Relaxed structures from a DFT study of a free-standing (001) film of 6 cation layers cut from monoclinic (P21/c) ZrO2; 2×1 cell, bare, doped with 1 La for Zr and 1 F for O per 54 Å² cell

They can include metastable forms, forms that only their symmetry keeps from distorting, and reference structures, such as a clean host or a free molecule. Many lattices were held, and may come from another functional. Learned potentials proposed many of the starting structures, and made any amorphous part.

A film (1 F, 1 La, 47 O and 23 Zr atoms), relaxed in r2SCAN+rVV10:
72
Lattice="10.2594 0 0 0 5.2336 0 0 0 29.4" pbc="T T F"
O 9.224 1.491 7
O 6.867 4.347 7.027
O 4.003 4.383 7.058
O 1.043 4.091 7.205
Zr 8.03 0.35 8.02
Zr 5.481 3.399 8.003
Zr 0.078 2.688 8.144
Zr 2.539 4.869 8.276
O 1.619 1.489 8.648
O 6.68 1.765 8.593
O 8.974 4.001 9.143
O 3.886 3.621 9.457
O 3.845 0.953 9.591
O 9.11 1.354 9.678
O 6.349 4.118 9.76
O 1.238 3.847 9.867
Zr 2.606 2.308 10.509
Zr 7.587 2.51 10.484
Zr 9.985 5.012 10.842
Zr 4.802 4.997 10.918
O 6.35 1.173 11.343
O 1.234 1.066 11.381
O 8.423 3.927 11.804
O 3.274 3.867 11.947
O 3.68 1.288 12.202
O 8.788 1.328 12.215
O 0.555 4.145 12.62
O 5.755 4.111 12.612
Zr 7.271 0.242 13.138
Zr 2.122 0.191 13.159
Zr 4.399 2.832 13.542
Zr 9.529 2.822 13.509
O 0.847 1.549 14.014
O 5.982 1.552 14.011
O 2.851 3.944 14.534
O 7.998 3.951 14.465
O 3.257 1.286 14.818
O 8.38 1.293 14.836
O 0.134 3.673 15.306
O 5.262 3.681 15.306
Zr 1.704 2.391 15.795
Zr 6.844 2.408 15.799
Zr 3.972 5.015 16.183
Zr 9.123 5.01 16.16
O 0.389 1.094 16.695
O 5.547 1.079 16.683
O 2.44 3.898 17.136
O 7.584 3.931 17.094
O 2.815 1.33 17.446
O 7.958 1.337 17.48
O 4.873 4.144 17.956
O 10.011 4.127 17.963
Zr 6.437 0.2 18.419
Zr 1.264 0.251 18.491
Zr 8.784 2.781 18.835
Zr 3.504 2.864 18.789
O 4.95 1.318 19.442
O 10.135 1.35 19.488
O 7.18 3.894 19.656
O 2.251 4.191 19.745
O 2.42 1.519 20.046
O 7.473 1.273 20.144
O 9.589 3.668 20.63
O 4.519 3.651 20.659
Zr 3.774 0.251 20.958
Zr 6.127 2.544 21.153
Zr 8.309 4.986 21.36
La 0.784 2.211 21.596
O 5.133 1.11 22.107
F 2.314 0.258 22.394
O 9.503 0.865 22.4
O 7.149 3.724 22.353

A film (1 F, 1 La, 47 O and 23 Zr atoms), relaxed in r2SCAN+rVV10:
72
Lattice="10.2594 0 0 0 5.2336 0 0 0 29.5" pbc="T T F"
O 9.246 1.476 7.01
O 6.878 4.325 7.051
O 4.015 4.357 7.077
O 1.05 4.084 7.227
Zr 8.054 0.331 8.028
Zr 5.494 3.374 8.024
Zr 0.095 2.671 8.161
Zr 2.554 4.852 8.294
O 6.702 1.74 8.6
O 1.646 1.479 8.654
O 8.984 3.977 9.161
O 3.897 3.604 9.477
O 3.865 0.934 9.609
O 9.133 1.329 9.686
O 6.356 4.078 9.789
O 1.247 3.823 9.889
Zr 2.62 2.288 10.525
Zr 7.606 2.483 10.495
Zr 4.814 4.974 10.938
Zr 9.995 4.991 10.861
O 6.374 1.138 11.344
O 1.255 1.035 11.384
O 8.43 3.903 11.822
O 3.278 3.846 11.97
O 3.696 1.27 12.22
O 8.809 1.307 12.221
O 5.751 4.104 12.65
O 0.552 4.147 12.659
Zr 7.29 0.215 13.143
Zr 2.136 0.175 13.177
Zr 9.543 2.796 13.529
Zr 4.399 2.811 13.564
O 6.005 1.547 13.991
O 0.887 1.562 14.001
O 8 3.928 14.483
O 2.846 3.926 14.566
O 3.274 1.263 14.846
O 8.403 1.262 14.839
O 0.112 3.594 15.363
O 5.247 3.622 15.354
Zr 1.721 2.359 15.828
Zr 6.851 2.366 15.788
Zr 3.973 4.985 16.207
Zr 9.12 4.977 16.177
O 0.483 0.962 16.629
O 5.58 1.004 16.634
O 7.574 3.859 17.114
O 2.433 3.876 17.194
O 2.862 1.312 17.511
O 7.959 1.295 17.486
O 4.813 4.2 18.03
O 9.959 4.17 18.001
Zr 1.34 0.151 18.474
Zr 6.368 0.246 18.467
Zr 8.674 2.817 18.761
Zr 3.54 2.83 18.908
O 10.243 1.5 19.254
O 5.157 1.574 19.369
O 7.241 4.027 19.701
O 1.987 3.901 19.814
O 2.403 1.3 20.157
O 7.599 1.366 20.23
O 9.586 3.612 20.631
O 4.499 3.686 20.691
Zr 0.775 2.299 21.014
Zr 6.098 2.56 21.175
Zr 8.402 5.03 21.339
La 3.396 5.199 21.796
O 10.036 0.892 22.007
O 5.193 1.234 22.265
O 7.203 3.852 22.338
F 2.05 3.059 22.49

A film (1 F, 1 La, 47 O and 23 Zr atoms), relaxed in r2SCAN+rVV10:
72
Lattice="10.2594 0 0 0 5.2336 0 0 0 29.4" pbc="T T F"
O 9.248 1.506 7
O 6.867 4.344 7.077
O 4.009 4.362 7.081
O 1.033 4.128 7.233
Zr 8.065 0.355 8.021
Zr 5.486 3.385 8.046
Zr 0.098 2.696 8.16
Zr 2.552 4.88 8.293
O 1.665 1.52 8.634
O 6.712 1.755 8.6
O 8.972 3.99 9.173
O 3.886 3.639 9.483
O 3.874 0.963 9.61
O 9.147 1.343 9.674
O 6.339 4.068 9.828
O 1.236 3.844 9.89
Zr 2.62 2.317 10.523
Zr 7.621 2.496 10.496
Zr 9.985 5.009 10.869
Zr 4.81 5.005 10.951
O 6.38 1.156 11.339
O 1.261 1.044 11.363
O 8.402 3.932 11.845
O 3.266 3.877 11.969
O 3.695 1.313 12.212
O 8.812 1.344 12.208
O 0.531 4.177 12.668
O 5.699 4.201 12.732
Zr 2.134 0.197 13.16
Zr 7.286 0.262 13.155
Zr 9.513 2.83 13.54
Zr 4.388 2.832 13.584
O 0.877 1.6 13.976
O 6.042 1.648 13.966
O 7.957 3.955 14.521
O 2.827 3.954 14.558
O 3.273 1.27 14.802
O 8.408 1.28 14.827
O 0.076 3.624 15.374
O 5.154 3.539 15.494
Zr 1.7 2.393 15.779
Zr 6.867 2.407 15.814
Zr 3.952 5.043 16.213
Zr 9.085 5.008 16.208
O 5.672 0.896 16.532
O 0.441 1.007 16.635
O 2.397 3.903 17.16
O 7.524 3.928 17.178
O 2.834 1.362 17.371
O 8.006 1.374 17.463
O 9.927 4.191 18.05
O 4.649 4.462 18.255
Zr 1.291 0.209 18.444
Zr 6.433 0.261 18.425
Zr 3.48 2.829 18.777
Zr 8.727 2.797 18.904
O 5.252 1.825 19.067
O 0.009 1.507 19.401
O 7.055 3.92 19.755
O 2.05 4.005 19.805
O 2.556 1.282 19.891
O 7.564 1.253 20.106
O 9.428 3.676 20.781
Zr 5.964 2.411 21.038
O 4.116 3.226 21.009
Zr 3.518 5.192 21.142
La 0.977 2.258 21.415
Zr 7.993 4.851 21.427
O 5.407 0.602 21.669
O 2.191 0.396 22.4
F 9.323 0.903 22.355
O 7.006 3.468 22.385

A film (1 F, 1 La, 47 O and 23 Zr atoms), relaxed in r2SCAN+rVV10:
72
Lattice="10.2594 0 0 0 5.2336 0 0 0 29.5" pbc="T T F"
O 9.18 1.544 6.998
O 6.834 4.413 6.993
O 3.967 4.471 7.043
O 1.023 4.119 7.189
Zr 7.973 0.413 8.017
Zr 5.444 3.473 7.97
Zr 0.027 2.745 8.138
Zr 2.496 4.924 8.267
O 6.628 1.84 8.578
O 1.537 1.521 8.683
O 8.941 4.074 9.117
O 3.846 3.669 9.438
O 3.787 1.008 9.576
O 9.051 1.425 9.677
O 6.315 4.212 9.712
O 1.204 3.916 9.86
Zr 2.558 2.363 10.504
Zr 7.533 2.592 10.472
Zr 9.957 5.086 10.826
Zr 4.758 5.054 10.894
O 6.299 1.241 11.321
O 1.176 1.16 11.431
O 8.406 4.006 11.759
O 3.241 3.925 11.936
O 3.637 1.333 12.184
O 8.742 1.408 12.209
O 5.75 4.124 12.539
O 0.539 4.185 12.601
Zr 7.23 0.299 13.094
Zr 2.087 0.241 13.17
Zr 4.38 2.877 13.51
Zr 9.517 2.882 13.505
O 5.917 1.551 14.008
O 0.765 1.534 14.113
O 8.021 4.059 14.391
O 2.835 3.969 14.522
O 3.212 1.324 14.792
O 8.333 1.388 14.819
O 5.277 3.748 15.228
O 0.146 3.765 15.306
Zr 6.76 2.404 15.826
Zr 1.689 2.452 15.812
Zr 9.05 5.101 16.066
Zr 3.997 5.065 16.153
O 5.465 1.133 16.724
O 0.298 1.312 16.913
O 7.719 3.816 16.983
O 2.445 3.998 17.145
O 7.832 1.087 17.393
O 2.866 1.417 17.396
F 10.17 4.257 17.847
O 4.954 4.069 17.852
Zr 6.413 0.097 18.535
Zr 1.497 0.289 18.5
La 8.994 2.473 18.81
Zr 3.623 2.885 18.854
O 4.933 1.302 19.47
O 7.292 3.827 19.673
O 2.418 4.275 19.725
O 10.194 0.667 19.884
O 2.311 1.629 19.963
O 7.46 1.095 20.226
O 4.629 3.705 20.649
O 9.908 3.298 20.958
Zr 3.694 0.295 21.11
Zr 6.172 2.478 21.187
Zr 8.508 4.749 21.337
Zr 0.686 1.609 21.556
O 5.141 1.123 22.158
O 7.274 3.622 22.348
O 2.224 0.613 22.359
O 9.488 0.755 22.507

A film (1 F, 1 La, 47 O and 23 Zr atoms), relaxed in r2SCAN+rVV10:
72
Lattice="10.2594 0 0 0 5.2336 0 0 0 29.5" pbc="T T F"
O 9.202 1.502 6.984
O 3.991 4.409 7.042
O 6.854 4.357 7.005
O 1.038 4.086 7.181
Zr 8.004 0.366 8.006
Zr 5.464 3.416 7.981
Zr 0.055 2.701 8.127
Zr 2.52 4.878 8.26
O 6.651 1.778 8.581
O 1.577 1.485 8.655
O 8.959 4.021 9.118
O 3.865 3.622 9.436
O 3.812 0.957 9.582
O 9.079 1.373 9.663
O 6.33 4.139 9.736
O 1.224 3.865 9.844
Zr 2.578 2.317 10.498
Zr 7.557 2.522 10.473
Zr 9.97 5.027 10.817
Zr 4.779 5.003 10.902
O 6.314 1.191 11.336
O 1.194 1.1 11.401
O 8.409 3.947 11.775
O 3.258 3.872 11.927
O 3.646 1.288 12.191
O 8.755 1.347 12.192
O 0.556 4.124 12.563
O 5.749 4.095 12.581
Zr 7.255 0.248 13.118
Zr 2.088 0.189 13.151
Zr 4.386 2.83 13.517
Zr 9.505 2.841 13.487
O 5.929 1.505 14.026
O 0.775 1.498 14.076
O 8.003 3.98 14.427
O 2.852 3.943 14.501
O 3.215 1.291 14.795
O 8.367 1.333 14.808
O 0.173 3.76 15.214
O 5.262 3.69 15.281
Zr 1.658 2.424 15.766
Zr 6.809 2.374 15.803
Zr 4.008 5.05 16.136
Zr 9.109 5.036 16.144
O 5.454 1.137 16.744
O 0.286 1.362 16.905
O 7.62 3.858 17.023
O 2.483 3.911 17.103
O 7.837 1.136 17.37
O 2.82 1.323 17.38
O 10.155 4.264 17.806
O 4.922 4.124 17.97
Zr 6.45 0.114 18.489
Zr 1.396 0.171 18.46
La 9.035 2.544 18.748
Zr 3.569 2.791 18.68
O 4.967 1.432 19.489
O 7.231 3.829 19.719
O 2.622 4.339 19.681
O 10.204 0.69 19.926
O 2.306 1.709 19.972
O 7.495 1.081 20.229
O 9.96 3.355 20.949
F 4.668 3.776 20.966
Zr 3.63 0.435 21.089
Zr 6.292 2.428 21.197
Zr 8.543 4.763 21.335
Zr 0.661 1.664 21.554
O 5.146 1.157 22.14
O 2.236 0.727 22.388
O 7.37 3.565 22.367
O 9.462 0.801 22.516

A film (1 F, 1 La, 47 O and 23 Zr atoms), relaxed in r2SCAN+rVV10:
72
Lattice="10.2594 0 0 0 5.2336 0 0 0 29.6" pbc="T T F"
O 9.199 1.536 7.023
O 6.856 4.397 7.026
O 3.99 4.458 7.072
O 1.042 4.113 7.213
Zr 7.996 0.402 8.042
Zr 5.464 3.459 8.002
Zr 0.049 2.737 8.163
Zr 2.518 4.914 8.293
O 6.646 1.821 8.609
O 1.563 1.513 8.701
O 8.96 4.062 9.147
O 3.865 3.657 9.465
O 3.807 0.994 9.608
O 9.071 1.413 9.702
O 6.333 4.19 9.749
O 1.224 3.903 9.88
Zr 2.576 2.352 10.529
Zr 7.549 2.566 10.503
Zr 4.78 5.041 10.926
Zr 9.971 5.066 10.85
O 1.191 1.144 11.446
O 6.317 1.224 11.359
O 8.418 3.982 11.799
O 3.26 3.909 11.959
O 3.648 1.319 12.216
O 8.759 1.38 12.235
O 5.765 4.113 12.58
O 0.558 4.163 12.603
Zr 7.259 0.274 13.143
Zr 2.089 0.228 13.187
Zr 4.393 2.865 13.533
Zr 9.521 2.87 13.525
O 5.932 1.534 14.038
O 0.783 1.532 14.129
O 8.02 4.014 14.447
O 2.856 3.974 14.538
O 3.224 1.328 14.823
O 8.363 1.364 14.853
O 5.282 3.733 15.264
O 0.186 3.794 15.265
Zr 6.798 2.402 15.823
Zr 1.691 2.466 15.816
Zr 4.014 5.074 16.156
Zr 9.11 5.062 16.168
O 5.483 1.132 16.745
O 0.289 1.409 16.941
O 7.644 3.86 17.033
O 2.486 3.978 17.155
O 7.841 1.15 17.432
O 2.847 1.39 17.432
O 4.956 4.093 17.897
O 10.134 4.315 17.866
Zr 6.423 0.117 18.508
Zr 1.416 0.215 18.461
La 9.045 2.553 18.746
Zr 3.597 2.885 18.819
O 4.96 1.354 19.481
O 7.383 3.919 19.718
O 2.434 4.293 19.732
O 10.201 0.679 20.029
O 2.332 1.664 20.052
O 7.469 1.196 20.294
O 4.688 3.796 20.627
Zr 3.75 0.327 21.059
F 9.985 3.378 21.099
Zr 6.186 2.582 21.2
Zr 8.463 4.957 21.343
Zr 0.825 1.537 21.638
O 5.116 1.245 22.167
O 2.228 0.433 22.369
O 7.324 3.735 22.352
O 9.52 0.839 22.577

A film (1 F, 1 La, 47 O and 23 Zr atoms), relaxed in r2SCAN+rVV10:
72
Lattice="10.2594 0 0 0 5.2336 0 0 0 29.5" pbc="T T F"
O 6.723 4.418 7.017
O 3.792 4.494 7.083
O 8.998 1.426 7.249
O 0.884 3.928 7.343
Zr 5.295 3.475 7.916
Zr 7.738 0.339 8.268
Zr 10.098 2.626 8.354
Zr 2.328 4.828 8.361
O 6.423 1.866 8.686
O 1.313 1.355 8.888
O 8.79 4.004 9.292
O 3.725 3.575 9.472
O 3.629 0.929 9.637
O 6.184 4.317 9.598
O 8.803 1.336 9.999
O 1.089 3.8 10.003
Zr 2.466 2.285 10.623
Zr 7.19 2.666 10.587
Zr 4.66 5.008 10.909
Zr 9.895 4.954 10.962
O 6.258 1.076 11.38
O 1.153 1.046 11.576
O 8.502 3.65 11.932
O 3.182 3.886 12.032
O 5.732 3.616 12.151
O 3.646 1.254 12.282
F 9.011 1.076 12.563
O 0.568 4.104 12.755
Zr 2.115 0.134 13.292
La 7.034 5.201 13.414
Zr 4.397 2.783 13.6
Zr 9.666 2.781 13.739
O 0.899 1.488 14.268
O 5.975 1.761 14.276
O 2.97 3.926 14.661
O 8.25 3.8 14.783
O 3.338 1.3 14.9
O 8.438 1.274 15.138
O 5.502 4.037 15.126
O 0.362 3.767 15.426
Zr 1.841 2.423 15.961
Zr 6.954 2.479 15.991
Zr 4.147 5.089 16.277
Zr 9.259 5.02 16.356
O 5.658 1.157 16.895
O 0.468 1.198 16.952
O 2.604 3.972 17.268
O 7.717 3.99 17.275
O 2.987 1.379 17.513
O 8.056 1.353 17.727
O 5.092 4.091 17.939
O 10.198 4.055 18.127
Zr 1.477 0.243 18.567
Zr 6.546 0.204 18.625
Zr 3.695 2.937 18.937
Zr 8.982 2.708 19.008
O 5.023 1.372 19.597
O 10.178 1.071 19.767
O 7.462 3.861 19.795
O 2.471 4.293 19.87
O 2.392 1.638 20.013
O 7.549 1.206 20.359
O 4.741 3.802 20.72
O 9.886 3.457 20.895
Zr 3.75 0.378 21.175
Zr 6.22 2.553 21.315
Zr 0.799 1.813 21.502
Zr 8.53 4.881 21.454
O 5.198 1.202 22.271
O 2.275 0.81 22.407
O 9.663 0.884 22.483
O 7.316 3.75 22.469

A film (1 F, 1 La, 47 O and 23 Zr atoms), relaxed in r2SCAN+rVV10:
72
Lattice="10.2594 0 0 0 5.2336 0 0 0 29.5" pbc="T T F"
O 6.647 4.558 6.991
O 3.688 4.562 7.093
O 8.919 1.583 7.22
O 0.769 4.066 7.341
Zr 5.23 3.609 7.895
Zr 7.669 0.493 8.234
Zr 10.024 2.749 8.371
Zr 2.224 4.909 8.387
O 6.345 2.004 8.69
O 1.234 1.448 8.889
O 8.677 4.129 9.306
O 3.673 3.63 9.48
O 6.115 4.479 9.582
O 3.557 0.973 9.66
O 8.722 1.49 9.926
O 1.039 3.875 9.992
Zr 7.226 2.893 10.516
Zr 2.379 2.341 10.622
Zr 4.518 4.964 10.917
Zr 9.8 5.144 11.07
F 6.226 1.129 11.329
O 1.185 1.069 11.619
O 8.46 3.753 11.89
O 3.154 3.815 12.043
O 5.738 3.618 12.063
O 3.697 1.17 12.318
O 8.926 1.133 12.511
O 0.549 4.082 12.75
Zr 2.088 0.082 13.339
La 7.108 5.186 13.442
Zr 4.41 2.742 13.63
Zr 9.641 2.657 13.668
O 6.022 1.767 14.227
O 0.913 1.442 14.3
O 2.991 3.912 14.669
O 8.273 3.734 14.761
O 3.365 1.299 14.923
O 5.508 4.002 15.132
O 8.443 1.221 15.182
O 0.397 3.748 15.444
Zr 1.837 2.406 15.986
Zr 6.982 2.46 16.006
Zr 4.166 5.064 16.294
Zr 9.304 4.97 16.354
O 5.679 1.128 16.882
O 0.479 1.174 16.984
O 2.627 3.945 17.285
O 7.737 3.977 17.262
O 3.003 1.35 17.534
O 8.061 1.346 17.756
O 5.115 4.064 17.947
O 10.222 4.02 18.147
Zr 1.5 0.21 18.587
Zr 6.574 0.177 18.634
Zr 3.719 2.905 18.949
Zr 9.017 2.667 19.032
O 5.051 1.343 19.603
O 10.203 1.027 19.798
O 7.495 3.833 19.797
O 2.496 4.259 19.884
O 2.418 1.608 20.036
O 7.573 1.172 20.381
O 4.771 3.776 20.725
O 9.914 3.417 20.92
Zr 3.773 0.343 21.189
Zr 6.243 2.523 21.325
Zr 0.824 1.771 21.531
Zr 8.558 4.848 21.467
O 5.212 1.181 22.283
O 2.296 0.753 22.426
O 9.684 0.847 22.509
O 7.338 3.721 22.477

A film (1 F, 1 La, 47 O and 23 Zr atoms), relaxed in r2SCAN+rVV10:
72
Lattice="10.2594 0 0 0 5.2336 0 0 0 29.5" pbc="T T F"
O 9.082 1.46 7.046
O 6.729 4.342 6.997
O 3.858 4.455 7.092
O 0.954 3.991 7.245
Zr 7.853 0.335 8.049
Zr 5.326 3.423 7.972
Zr 10.168 2.659 8.203
Zr 2.382 4.846 8.338
O 6.494 1.774 8.587
O 1.373 1.402 8.819
O 8.846 4.02 9.126
O 3.736 3.58 9.478
O 3.658 0.931 9.639
O 8.907 1.353 9.727
O 6.212 4.17 9.702
O 1.105 3.847 9.935
Zr 7.373 2.521 10.469
Zr 2.443 2.286 10.584
Zr 4.659 4.983 10.931
Zr 9.854 5.016 10.886
O 6.194 1.165 11.368
O 1.03 1.148 11.587
O 8.393 3.794 11.741
O 3.166 3.853 11.989
O 3.531 1.254 12.237
O 8.667 1.182 12.257
O 5.708 4.003 12.512
O 0.474 4.094 12.688
Zr 7.099 0.213 13.197
Zr 2.005 0.149 13.255
Zr 9.419 2.692 13.435
Zr 4.331 2.799 13.545
O 5.784 1.459 14.07
O 8.066 4.006 14.328
O 0.681 1.301 14.376
O 2.783 3.887 14.596
O 8.178 1.525 14.764
O 3.217 1.266 14.855
O 5.28 3.786 15.185
F 0.216 3.505 15.276
Zr 6.803 2.582 15.893
Zr 1.879 2.388 15.971
La 9.288 0.067 16.163
Zr 4.123 5.105 16.243
O 5.616 1.173 16.776
O 7.479 4.137 17
O 2.546 3.968 17.206
O 0.469 1.609 17.306
O 3.006 1.345 17.461
O 7.974 1.538 17.628
O 5.014 4.168 17.921
O 10.219 4.138 18.123
Zr 6.623 0.172 18.512
Zr 1.517 0.205 18.605
Zr 9.236 2.587 18.939
Zr 3.753 2.915 18.923
O 5.089 1.383 19.52
O 7.644 3.816 19.599
O 10.25 0.916 19.891
O 2.566 4.29 19.86
O 2.451 1.638 20.018
O 7.646 1.148 20.244
O 4.868 3.814 20.633
O 10.038 3.363 20.839
Zr 3.876 0.372 21.134
Zr 6.358 2.539 21.174
Zr 8.691 4.85 21.301
Zr 0.894 1.735 21.583
O 5.321 1.229 22.184
O 7.45 3.734 22.306
O 2.41 0.74 22.41
O 9.736 0.794 22.503
